Calculated properties

Ca3SrS2Cl4 (Pm)
functional: rVV10
average electron effective mass: 0.75 m0

VW2Si6 (I4/mmm), Mn substituting for V, 1 in 4
functional: r²SCAN+rVV10
mean density of states in a window of roughly ±0.4 eV centred on EF: 0.213 states/eV per atom

BaMgIn3 (I-4m2), (100) surface, 9.5 Å film
functional: DFT (PBEsol)
surface energy per unit area: 0.7 J m-2

H4NCl phase III
functional: vdW-DF3-opt2
polycrystalline shear modulus in the Voigt-Reuss-Hill approximation: 15.61 GPa
isotropic Young's modulus in the Voigt–Reuss–Hill (VRH) scheme: 39.59 GPa
elastic tensor component C11: 48.76 GPa
elastic tensor component C12: 18.30 GPa
elastic tensor component C44: 15.87 GPa
Poisson's ratio from the Hill-averaged bulk and shear moduli: 0.268

Ti2Hf3Se10 (C2/m), 2D sheet, 2 layers
functional: HSE06+D3
VBM depth below vacuum: 5.8 eV

Ni3Co (P4/mmm), (110) surface plane, 3.5 Å film
functional: MEAM (force field)
surface energy per unit area: 1.9 J m-2

Ga2CaAs2O7 (R32)
functional: DFT-LDA
remark: doubtful: it includes the strain energy of another functional's geometry
ΔEf: -2.1 eV/atom

Y2AgSe (Cmcm), (001) surface, 4.1 Å film
functional: HISS
mean density of states in a window of roughly ±0.2 eV centred on EF: 0.587 states/eV per atom

CoRh2, (0001)-oriented slab, about 13 Å thick ({111} on the underlying cubic axes), with Ir for the outermost Rh
functional: DFT-LDA
mean density of states in a window of roughly ±0.2 eV centred on EF: 1.351 states/eV per atom
DOS spin polarization near EF: -19.25 %
largest single-site spin moment (m_max): 1.589 μ_B

hematite (iron(III) oxide)
functional: PBEsol+DMFT
highest long-lived on-site d-electron moment in the paramagnetic (PM) phase: 4.715 μ_B
instantaneous d-shell moment (maximum over sites): 4.741 μ_B

MgZnVO4 (Imma)
functional: r2SCAN meta-GGA
ρ: 4.661 g cm⁻³
average nearest-neighbor distance ⟨dNN⟩: 1.888 angstrom
lattice parameter a: 5.967 angstrom
lattice parameter b: 6.031 angstrom
lattice constant c: 8.103 angstrom
mean bond length at the Mg site for 6-fold coordination: 2.078 angstrom

Cd8S7Se (Pmm2), point defect Vac_S^0 (site 2 of 5), 32-atom cell
functional: r2SCAN meta-GGA
average outward displacement of the defect's nearest neighbors: -0.382 angstrom
maximum host-atom displacement Δr_max: 0.388 angstrom

ZrAlMoN3 (I4mm), (110) surface, 6.5 Å film
functional: r2SCAN meta-GGA
calculated band gap Eg: 0.0 eV

K3NaFe2O8 (P-3m1)
functional: PBEsol+SOC
largest single-site spin moment (m_max): 1.243 μ_B
magnitude of the largest atomic orbital magnetic moment: 0.025 μ_B

In2Cu3Pd3 (Pmmm), point defect Cd_Pd (site 2 of 3), 1 in 12
functional: DFT (PBEsol)
mean density of states in a window of roughly ±0.4 eV centred on EF: 0.348 states/eV per atom

BiInS2 (C2/m)
functional: r2SCAN meta-GGA
calculated band gap Eg: 0.0 eV

CoFeMn2 (Pmm2), point defect Re_Mn (next to 2 Co, 4 Fe and 6 Mn), 1 in 16
functional: GAM
mean density of states in a window of roughly ±0.4 eV centred on EF: 1.310 states/eV per atom

GaIn3As2Sb2 (Pmm2), point defect Pb_In (site 2 of 2), 1 in 12
functional: r2SCAN meta-GGA
calculated energy of the lowest unoccupied state relative to the highest occupied state: 0.000 eV

orthorhombic silicon diselenide (Ibam), point defect Pt_Si, 1 in 12
functional: SG4
remark: doubtful: it includes the strain energy of another functional's geometry
substitutional energy: 2.3 eV

PbPdYb (P-62m), point defect Y_Yb, 1 in 9
functional: r2SCAN meta-GGA
remark: doubtful
substitutional energy: -0.2 eV

Al10CuNiMo4 (Pmmm), point defect Sn_Al (next to 6 Al, 2 Cu and 4 Mo), 1 in 20
functional: optPBE-vdW
mean density of states in a window of roughly ±0.4 eV centred on EF: 0.424 states/eV per atom

SnHgTl2Te4 (I-42m), (100) surface plane, 8.4 Å film
functional: WC
remark: doubtful: it includes the strain energy of another functional's geometry
surface energy per unit area: 0.2 J m-2

SnGa4Pd3Ba2 (C222), point defect La_Ba, 1 in 6
functional: HSE06 hybrid DFT
remark: doubtful: it includes the strain energy of another functional's geometry
substitutional energy: -0.9 eV

Al6RhIr3 (P3m1), point defect Vac_Ir^0 (site 2 of 3), 30-atom cell
functional: DFT (PBEsol)
mean density of states in a window of roughly ±0.4 eV centred on EF: 0.453 states/eV per atom

Zn5PdMg2 (I4/mmm), point defect Vac_Pd^0, 32-atom cell, from the pure elements
functional: DFT (PBEsol)
formation energy: 1.8 eV

Ni4Mg3Ca3O12 (Cmmm)
functional: DFT (PBEsol)
mean density of states in a window of roughly ±0.4 eV centred on EF: 0.378 states/eV per atom
DOS spin polarization near EF: 9.47 %
largest single-site spin moment (m_max): 0.647 μ_B

SnPd8 (I4/mmm), (110) surface plane, 11.7 Å film
functional: DFT-LDA
remark: doubtful: it includes the strain energy of another functional's geometry
surface energy per unit area: 2.1 J m-2

Nb2YB6, (10-10)-oriented slab, about 14 Å thick ({11-20} on the underlying hexagonal axes)
functional: DFT (PBEsol)
mean density of states in a window of roughly ±0.2 eV centred on EF: 0.242 states/eV per atom

Bi2In6SbSe3 (C2/m)
functional: DFT (PBEsol)
ΔEf: -0.2 eV/atom

ZnHg2CdTe4 (R3m), point defect Hg_Zn^0, 32-atom cell
functional: r2SCAN meta-GGA
calculated energy of the lowest unoccupied state relative to the highest occupied state: 0.100 eV

TiPSe, (001)-oriented slab, about 12 Å thick (on the ordered crystal's own axes), with Te for the outermost Se
functional: SOGGA
mean density of states in a window of roughly ±0.2 eV centred on EF: 0.360 states/eV per atom

ZnCd3MgTe5 (R3m), (11-20) surface plane, 6.8 Å film
functional: r2SCAN meta-GGA
average nearest-neighbor distance ⟨dNN⟩: 2.727 angstrom
z_max − z_min of the slab's atomic positions: 5.051 angstrom
minimum atomic pair distance r_min: 2.586 angstrom